Calculated properties

CdGeMg₂S₄ (No. 8), +2% biaxial strain in the (001) plane by r2SCAN+rVV10 => longest distance from Ge to its first shell of neighbours 2.966 Å, strain normal to the (001) plane -1.112 %
In₄SSe₃Te₂ (No. 160) by r2SCAN+D3(BJ) => energy of formation -0.6 eV per atom
Lu6O3N2 (C2/m), +0.75% biaxial strain in the (100) plane by DFT (PBEsol) => density of states within about 0.4 eV of the Fermi level 0.322 states/eV per atom, energy relative to the unstrained cell 1.480 meV/atom, mean in-plane stress, positive in tension 2.261 GPa
Ag₃Pt (No. 221), at 12 GPa by EAM (force field) => volume 15 Å³ per atom
Hf₂N₂Se (No. 194), +0.8% biaxial strain in the (0001) plane by MS0 => mean electron mass 0.43 electron masses
Al₃Cu₂HfNiSc₂ (No. 38) by DFT (PBEsol) => energy of formation -0.5 eV per atom
Ca2TeF2 (P-3m1), -1.5% biaxial strain in the (11-20) plane, other dimensions held by r2SCAN meta-GGA => mean electron mass 0.56 electron masses
Al₆Ba₄O₁₂Se (No. 217) by r2SCAN meta-GGA => energy of formation -3.3 eV per atom